HSE06 on r2SCAN geometries run on amorphous InZnO_x (In/Zn = 2/1), O atom (bonded to 3 In; 3.55 Å from the defect) at an O vacancy holding one H (charge -1; as H on metal; the missing O was bonded to 3 In; nearest metals In at 1.7 Å, In at 1.9 Å, In at 2.2 Å, In at 3.3 Å and In at 3.7 Å) (remark: such values missed their lab check; a learned potential made the glass; it may ionize in a larger cell; metals trap two of the electrons, and in HSE06 such forms are almost never as stable as charge +1) finished: oxygen-17 quadrupolar coupling C_Q = 5.47 MHz
LAK on r2SCAN geometries run on amorphous InGaO_x (In/Ga = 2/1), O atom (bonded to 2 In and 1 Ga; 3.19 Å from the defect) at interstitial H (charge -1; as H on metal; nearest metals In at 1.9 Å, In at 1.9 Å, Ga at 2.6 Å, In at 3.2 Å and Ga at 3.3 Å) (remark: such values missed their lab check; a learned potential made the glass; usually not the lowest form at this charge; includes a lasting rearrangement of the glass) finished: oxygen-17 quadrupolar coupling C_Q = 3.38 MHz
HSE06 on r2SCAN geometries run on amorphous InGaO_x (In/Ga = 1/5), O atom (bonded to 3 Ga at 1.86 to 1.91 Å), defect-free quenched configuration #3 (remark: such values missed their lab check; a learned potential made the glass) finished: oxygen-17 quadrupolar coupling C_Q = 6.96 MHz
DFT-r2SCAN run on amorphous In-Ga-Zn oxide (In:Ga:Zn = 1:4:1), O atom (bonded to 2 In and 2 Ga; 2.99 Å from the defect) at an O vacancy holding two H (charge 0; as two H on metals; the missing O was bonded to 1 In, 1 Ga and 2 Zn; nearest metals Zn at 1.9 Å, Zn at 2.0 Å, In at 2.2 Å, Ga at 2.3 Å and Ga at 3.6 Å) (remark: such values missed their lab check; a learned potential made the glass; includes a lasting rearrangement of the glass) finished: oxygen-17 quadrupolar coupling C_Q = -2.74 MHz, EFG tensor asymmetry = 0.81
DFT-r2SCAN run on amorphous In-Ga-Zn oxide (In:Ga:Zn = 3:1:2), O atom (bonded to 1 In and 3 Zn; 2.91 Å from the defect) at an O vacancy holding one H (charge -1; as H on metal; the missing O was bonded to 1 In and 2 Zn; nearest metals Zn at 1.8 Å, Zn at 2.0 Å, In at 2.1 Å, In at 3.3 Å and Ga at 3.4 Å) (remark: such values missed their lab check; a learned potential made the glass; it may ionize in a larger cell; metals trap two of the electrons, and in HSE06 such forms are almost never as stable as charge +1) finished: oxygen-17 quadrupolar coupling C_Q = 2.69 MHz, EFG tensor asymmetry = 0.86
DFT-r2SCAN run on amorphous In-Ga-Zn oxide (In:Ga:Zn = 3:1:1), O atom (bonded to 2 In, 1 Ga and 1 Zn at 1.92 to 2.22 Å), defect-free, quenched sample 8 (remark: such values missed their lab check; a learned potential made the glass) finished: oxygen-17 quadrupolar coupling C_Q = 3.05 MHz, EFG tensor asymmetry = 0.52
LAK on r2SCAN geometries run on amorphous GaZnO_x (Ga/Zn = 2/1), O atom (bonded to 2 Ga and 2 Zn; 3.39 Å from the defect) at an O vacancy (charge +2; the missing O was bonded to 2 Ga and 1 Zn; nearest metals Ga at 1.9 Å, Ga at 2.1 Å, Zn at 2.5 Å, Ga at 3.4 Å and Ga at 3.5 Å) (remark: such values missed their lab check; a learned potential made the glass) finished: oxygen-17 quadrupolar coupling C_Q = 1.05 MHz
DFT-r2SCAN run on non-crystalline Ga2O3, O atom (bonded to 3 Ga at 1.82 to 1.93 Å), defect-free quenched configuration #6 (remark: such values missed their lab check; a learned potential made the glass) finished: oxygen-17 quadrupolar coupling C_Q = 6.11 MHz, EFG tensor asymmetry = 0.22
LAK on r2SCAN geometries run on amorphous 1:3:2 indium-gallium-zinc oxide, O atom (bonded to 2 Ga and 2 Zn; 2.26 Å from the defect) at an O vacancy holding two H (charge 0; as two H on metals; the missing O was bonded to 2 Ga and 2 Zn; nearest metals Zn at 1.9 Å, Ga at 2.0 Å, Ga at 2.1 Å, Zn at 2.4 Å and Zn at 3.4 Å) (remark: such values missed their lab check; a learned potential made the glass) finished: oxygen-17 quadrupolar coupling C_Q = 3.38 MHz
LAK on r2SCAN geometries run on amorphous InZnO_x (In/Zn = 5/1), O atom (bonded to 4 In; 2.25 Å from the defect) at interstitial H (charge +1; as a hydroxyl; nearest metals Zn at 2.5 Å, In at 2.6 Å, In at 2.7 Å, In at 2.9 Å and In at 3.1 Å) (remark: such values missed their lab check; a learned potential made the glass) finished: oxygen-17 quadrupolar coupling C_Q = -2.26 MHz
HSE06 on r2SCAN geometries run on amorphous In-Ga-Zn oxide (In:Ga:Zn = 1:2:1), O atom (bonded to 3 In and 1 Ga at 1.97 to 2.27 Å), defect-free, quenched sample 8 (remark: such values missed their lab check; a learned potential made the glass) finished: oxygen-17 quadrupolar coupling C_Q = -2.35 MHz
DFT-r2SCAN run on amorphous 2:1:2 indium-gallium-zinc oxide, O atom (bonded to 1 In, 1 Ga and 2 Zn; 2.54 Å from the defect) at an O vacancy holding one H (charge -1; as H on metal; the missing O was bonded to 1 In, 1 Ga and 1 Zn; nearest metals Ga at 1.5 Å, Zn at 1.9 Å, In at 2.0 Å, Zn at 3.4 Å and Zn at 3.7 Å) (remark: such values missed their lab check; a learned potential made the glass; it may ionize in a larger cell; metals trap two of the electrons, and in HSE06 such forms are almost never as stable as charge +1) finished: oxygen-17 quadrupolar coupling C_Q = 3.19 MHz, EFG tensor asymmetry = 0.69
LAK on r2SCAN geometries run on amorphous GaZnO_x (Ga/Zn = 1/2), O atom (bonded to 1 Ga and 2 Zn; to 1 Ga and 3 Zn without the defect; 2.89 Å from the defect) at an O vacancy holding one H (charge +1; as H on metal; the missing O was bonded to 3 Ga; nearest metals Ga at 1.8 Å, Ga at 1.9 Å, Ga at 2.5 Å, Zn at 3.4 Å and Zn at 3.6 Å) (remark: such values missed their lab check; a learned potential made the glass; includes a lasting rearrangement of the glass) finished: oxygen-17 quadrupolar coupling C_Q = 5.34 MHz
DFT-r2SCAN run on amorphous InZnO_x (In/Zn = 1/2), O atom (bonded to 2 In and 3 Zn; 3.95 Å from the defect) at interstitial H (charge +1; as a hydroxyl; nearest metals Zn at 2.4 Å, Zn at 2.5 Å, Zn at 2.5 Å, In at 2.6 Å and Zn at 2.6 Å) (remark: such values missed their lab check; a learned potential made the glass) finished: oxygen-17 quadrupolar coupling C_Q = -1.83 MHz, EFG tensor asymmetry = 0.72
DFT-r2SCAN run on amorphous 1:3:6 indium-gallium-zinc oxide, O atom (bonded to 1 In, 1 Ga and 2 Zn at 1.89 to 2.36 Å), defect-free quenched configuration #6 (remark: such values missed their lab check; a learned potential made the glass) finished: oxygen-17 quadrupolar coupling C_Q = 3.42 MHz, EFG tensor asymmetry = 0.64
HSE06 on r2SCAN geometries run on amorphous In-Ga oxide (In:Ga = 1:1), O atom (bonded to 2 In and 1 Ga at 1.84 to 2.11 Å), defect-free, quenched sample 7 (remark: such values missed their lab check; a learned potential made the glass) finished: oxygen-17 quadrupolar coupling C_Q = 4.36 MHz